Calculated properties

Au_{Ba} in cubic barium tin oxide (12.5% Au) was studied in GGA-PBEsol (remark: doubtful), where its calculated widest gap near the Fermi level equals 0.687 eV. When undoped BaSnO3 (cubic perovskite, Pm-3m) is measured, the band gap is 2.99 eV (single crystal, 297 K, indirect, optical transmission).
Neutral V_{Si} in ε-iron monosilicide in P213 (32-atom cell) was studied in GGA-PBEsol, where its mean outward shift of the defect site's first shell of neighbours equals -0.036 Å and its largest shift of a host atom equals 0.088 Å.
Within GGA-PBEsol, a neutral S-on-Sb antisite (next to 2 S and 4 Te) in a sheet of Sb4S3Te3 (20-atom cell, from the pure elements) is found to have a formation energy of 1.10 eV.
The (10-10) surface of Ag3In in P-3m1 (5.2 Å film) was studied in r²SCAN, where its surface energy equals 0.58 J/m2.
A sheet of Hf2TiS6 in C2/m (2 layers) was studied in r2SCAN+D3(BJ), where its electron effective mass equals 0.59 m_e.
Within GGA-PBE, Al_{Si} (site 2 of 3) in Ge11Si3 in Cm (1 in 9) is found to have a lattice constant a of 6.992 Å, a lattice constant b of 4.033 Å, a lattice constant c of 23.13 Å, a mean distance from the doped site to its 4 nearest neighbours of 2.489 Å and a change in volume per atom of 0.528 %.
Within LDA, Zr2Br7Cl in P1 (remark: doubtful) is found to have a hole mass (harmonic mean over directions) of 1.064 m_e.
Within GGA-PBE, Cr3GeN (100) in P-421m (7.9 Å film) (remark: doubtful) is found to have a mean distance to the nearest neighbour of 1.993 Å, a distance between the film's outermost nuclei of 6.617 Å and a shortest distance between two atoms of 1.798 Å.
Within SevenNet-l3i5 (machine-learned potential), rosiaite-type lead metaantimonate (11-20) (8.1 Å film) is found to have a surface energy of 0.94 J/m2.
Within GGA-PBEsol, B_{Si} (site 2 of 2) in HfZrSi2O8 in I-4m2 (1 in 8) is found to have a lattice constant a of 6.586 Å, a lattice constant c of 5.920 Å, a mean distance from the doped site to its 4 nearest neighbours of 1.485 Å and a change in volume per atom of -1.262 %.
Within GGA-PBEsol, TaVNbWO8 (010) in Imm2 (10.2 Å film) is found to have a calculated band gap of 0.00 eV.
A neutral Mg vacancy (site 2 of 3) in MgSnO2 in Pm (24-atom cell, from the pure elements) was studied in r²SCAN (remark: doubtful: it includes the strain energy of another functional's geometry), where its formation energy equals 4.68 eV.
Neutral In_{i} in CdZnIn4O8 in F-43m (28-atom cell, from the pure elements) was studied in SevenNet-l3i5 (machine-learned potential), where its formation energy equals 3.25 eV.
Within LDA, In2GaN2As in Imm2 (remark: doubtful: it includes the strain energy of another functional's geometry) is found to have a formation energy of -0.13 eV/atom.
TaGaP in P-62m was studied in PET-OMat-S (machine-learned potential) (remark: doubtful: the cell is unstable against strain in DFT), where its elastic constant C11 equals 179.3 GPa, its elastic constant C12 equals 190.4 GPa, its elastic constant C13 equals 103.6 GPa, its elastic constant C33 equals 208.3 GPa and its elastic constant C44 equals 61.20 GPa.
Within r2SCAN+D3(BJ), SnGeSe2S2 in P2/m is found to have an electron effective mass of 0.44 m_e.
Li2TaNbO6 in R3 was studied in GGA-PBE, where its volume equals 10.9 Å³/atom.
Neutral V_{Al} (site 1 of 3) in WAl5 in P6322 (48-atom cell, W-rich) was studied in LDA (remark: doubtful), where its formation energy equals 1.62 eV.
In3Ga3SbP5 in P31m was studied in PET-OMat-S+D3(BJ) (machine-learned potential), where its shear modulus (Hill average) equals 35.00 GPa, its Young's modulus (Hill average) equals 89.33 GPa, its highest zone-centre vibration of the computed cell equals 351.0 cm⁻¹ and its energy of mixing from InGaSb2 and InGaP2 in the P3m1 structure equals -7.031 meV/atom.
Within r2SCAN+rVV10, a two-dimensional (2D) nanosheet of VSnS3Se in P21/m (2 layers) is found to have a magnetic moment of 0.16 μB/atom.
Within rigid-ion Morse (force field), the (001) surface of rutile SnO2 in P42/mnm (4.9 Å film) is found to have a surface energy of 2.68 J/m2.
Within PBE+D3(BJ), Al3B3N3Sb2P in P-62m (remark: doubtful) is found to have a density of states within about 0.4 eV of the Fermi level of 0.069 states/eV per atom.
Within HSE06@PBE, a (001) slab of zabuyelite (dilithium carbonate) (8.7 Å film) is found to have an ionization potential of 7.49 eV.
Within GGA-PBEsol, PbBi (001) in Fm-3m (9.6 Å film) (remark: doubtful) is found to have a density of states within about 0.2 eV of the Fermi level of 0.742 states/eV per atom.
Pb3SeTe2 (110) in I4/mmm (12.7 Å film) was studied in PBE+rVV10L (remark: doubtful: it includes the strain energy of another functional's geometry), where its surface energy equals 0.28 J/m2.
Within PET-OMAD-S (machine-learned potential), Y2AlInN4 in Pmm2 is found to have a formation energy of -1.10 eV/atom.
Within GGA-PBE, TaSiC2 in R3m (remark: doubtful: it includes the strain energy of another functional's geometry) is found to have a formation energy of 0.05 eV/atom.
corundum-type vanadium trioxide in R-3c was studied in GGA-PBE, where its lattice constant a equals 4.859 Å, its lattice constant c equals 14.33 Å, its density equals 5.095 g/cm³, its mean distance to the nearest neighbour equals 1.972 Å and its shortest distance between two atoms equals 1.972 Å. Measurements on it find a = 4.95, c = 14 Å (corundum) and a density of 4.843 g/cm³ (rhombohedral, 298 K).
A neutral Zr vacancy (site 1 of 2) in ZrTiN2 in Cmmm (32-atom cell, from the pure elements) was studied in SCAN (remark: doubtful: it includes the strain energy of another functional's geometry), where its formation energy equals 2.77 eV.
CaBe2Ge2 (100) in P4/nmm (4.0 Å film) was studied in PBEsol+D3 (remark: doubtful: it includes the strain energy of another functional's geometry), where its surface energy equals 1.27 J/m2.
tantalum monocarbide (10-10) in P63mc (11.8 Å film) was studied in GGA-PBEsol, where its surface energy equals 2.28 J/m2. When TaC (phase not stated) is measured, the mean surface energy is 1.29 J/m² (1373 K).
palladium ditelluride (10-10) in P-3m1 (10.5 Å film) was studied in GGA-PBEsol, where its density of states within about 0.2 eV of the Fermi level equals 0.306 states/eV per atom.